Computed values

crystal	symmetry	system	theory	remark	result
clean (110)-oriented GaAs surface	-	reaction Ga(C2H5)3(g) → Ga(C2H5)2* + C2H5* (dissociative adsorption; Ga(C2H5)2 goes to the As atom and C2H5 to the Ga atom) at two top atoms that face each other across a trough (bare Ga and bare As), 1.35 nm² cell	RPBE//r2SCAN+rVV10	not checked against measurements	binding energy before reaction (negative if bound) 0.35 eV; reaction energy from separated reactants to product 0.19 eV
monoclinic ZrO2	P21/c	Ge on Zr's site next to Nb on Zr's site, charge 0, spin 1/2, about C1 symmetry, nucleus: O with 3 Zr at 2.10 to 2.22 Å, 2.42 Å from the atom with the most spin	hybrid DFT (HSE06)	this charge is never the stable one	¹⁷O Fermi contact term -39.7 MHz; A_dip(¹⁷O) (A∥ = A_iso + 2A_dip) -8.97 MHz; oxygen-17 quadrupole coupling constant (QCC) -0.89 MHz; asymmetry of the EFG tensor 0.58; spin density integrated over the atom's Voronoi cell 0.066 electrons; l = 0 projected spin population in the atom's PAW sphere 0.005 electrons
gaseous Al(tBu)	-	name: (tert-butyl)aluminium	G0W0@ωB97X-D3(BJ)//ωB97X-D3(BJ)	not checked against measurements	IE of occupied level 2, numbered from the top with degenerate levels merged 10.8 eV; IE of occupied level 3, numbered from the top with degenerate levels merged 11.7 eV; IE of occupied level 4, numbered from the top with degenerate levels merged 13.1 eV; IE of occupied level 5, numbered from the top with degenerate levels merged 13.7 eV; IE of occupied level 6, numbered from the top with degenerate levels merged 15.0 eV; IE of occupied level 7, numbered from the top with degenerate levels merged 15.6 eV
otherwise clean silicon(111)-2×2 with adatoms	-	reaction F* + H* → HF(g) (recombinative desorption) at an adatom and the nearest rest atom (Ge-F and Ge-H), 1.54 nm² cell	transition-state theory on r2SCAN+rVV10	this method missed its lab check on barriers	log10 of the rate constant in s⁻¹ at 400 °C 0.6; log10 of the rate constant in s⁻¹ at 600 °C 3.6; log10 of the rate constant in s⁻¹ at 800 °C 5.4; log10 of the rate constant in s⁻¹ at 1000 °C 6.7
palladium silicide (Pd₂Si)	#189	Sc_Si, the lowest of the inequivalent sites, rich limits set by the pure elements or spontaneous vacancies, ignoring other compounds	DFT (r2SCAN)	not checked against measurements	dissolution energy of Sc from bulk Sc (Pd-rich) -2.43 eV; dissolution energy of Sc from bulk Sc (Si-rich) -0.35 eV
wurtzite AlN	P63mc	Hf on Al's site next to Sc on Al's site, charge -1, spin 1, about Cs symmetry, nucleus: Al with 4 N at 1.87 to 1.92 Å, 4.63 Å from the atom with the most spin	r2SCAN on HSE06 geometries	the sign means little, as η is near 1	e²qQ/h of ²⁷Al -1.58 MHz
α-quartz SiO₂(0001) with a geminal silanol coverage of 9.7 nm⁻² after HCl addition at 5.6 nm⁻²	-	one impact of a neutral 25 eV Ar atom, incident along the normal, on a line that passes 1.41 Å from Cl 2.6 Å above the top and 1.92 Å from H 2.7 Å above the top, slab at 0 K	r2SCAN molecular dynamics	not checked against measurements; a longer run might end differently; one trajectory, not a mean	number of original slab bonds still broken between the remaining atoms after relaxation 1; number of bonds created between the surviving slab atoms after relaxation 1
Si vacancy near the interface of a SiO₂ layer on 4H-SiC(112̄0)	-	2.3 Å into the 4H-SiC from interface 1, at a site bonded to 4 C, Fermi level at the VBM of 4H-SiC, against Si	DFT (r2SCAN)	one site in one model; the defect moves or rebonds away from this site; its rebonding leaves an atom further out short of a bond; not checked against measurements	E^f (q = +2) 4.46 eV; E^f (q = +1) 5.20 eV
O vacancy with added NH near the interface of amorphous SiO₂ on β-Ga₂O₃(2̄01)	-	1.0 Å into the β-Ga2O3 from interface 1	TASK	one site in one model; one charge is only metastable; the passivant doesn't stay bonded at the defect; the same calculation in HSE06 missed its lab check	(+2/+1) CTL referenced to the VBM of β-Ga₂O₃ -0.33 eV
reaction Rh(cod)(Cp)* → Rh(Cp)* + cod* on Rh(211) precovered with 7.9 O per nm²	-	1.78 nm² cell, cod: 1,5-cyclooctadiene	harmonic transition-state theory on RPBE//rev-vdW-DF2	DFT didn't follow the whole path; may be too fast, as any rise to the separated fragments isn't counted	base-10 logarithm of the reaction probability per incident gas molecule at 300 °C, if not blocked by the layer -29.4
adsorbate-free Ir(111)	-	band of the symmetric C-H stretch of CH3 bonded to Al and Ir (one mode per cell) at the reacting site before the step Cl* + AlMe2* → AlMe2Cl (earlier: AlMe2Cl monomer dissociates at its bond to Cl), 1.0 nm² cell	r2SCAN+rVV10	such values missed their lab check in r2SCAN+rVV10	wave number (harmonic) 2943 cm^-1; anharmonic frequency (Morse estimate) 2811 cm^-1; harmonic band position after H → D exchange 2114 cm^-1
monoclinic hafnium oxide	-	(Zr_Hf–Oᵢ) defect complex, charge -1, spin 1/2, about C1 symmetry	hybrid DFT (HSE06)	this charge is never the stable one	total spin population on the Hf atoms -0.04 electrons; total spin population on the O atoms 1.04 electrons; total spin population on the Zr atoms 0.00 electrons
O vacancy in amorphous In–Ga–Zn–O with a cation ratio In:Ga:Zn of 1:4:1	-	174-atom sample no. 6	hybrid DFT (HSE06)	a learned potential made the glass; not checked against measurements; the RPA puts such levels lower in energy	Ec − E(+2/0), lowest-energy site for each charge state 0.21 eV
beta-gallium oxide	#12	(Ca_Ga–Zn_Ga) defect complex, charge -1, spin 1/2, on the Ga site with 4 O at a mean 1.84 Å and the Ga site with 6 O at a mean 2.00 Å, about C1 symmetry, nucleus: Ga with 4 O at 1.83 to 1.87 Å, 3.43 Å from the atom with the most spin	DD-PBE0 on HSE06 geometries	the isotropic part lacks core polarization	isotropic hyperfine parameter a(⁶⁹Ga) -14.3 MHz; ⁶⁹Ga anisotropic hyperfine parameter b (A∥ = a + 2b) 0.33 MHz
reaction Ru(acac)2(CO)2* + O* → Ru(acac)(CO)2* + CH3C(O)2CHC(CH3)O* on Ru(10-15)	-	acac: acetylacetonate	RPBE//rev-vdW-DF2	the barrier may be far too high, as the path may not begin at the reactant's lowest pose; DFT didn't follow the whole path	activation energy Ea (reference: reactants adsorbed separately) 2.36 eV
Ni(CH3NC(CH3)NCH2) adsorbed on Ni/Si-terminated NiSi(010) (axes b < a < c)	-	-	optB88-vdW//rev-vdW-DF2	the same calculation in rev-vdW-DF2 missed its lab check	formation energy (reference phases: Ni(s), CH₄(g), NH₃(g), H₂(g)) 1.86 eV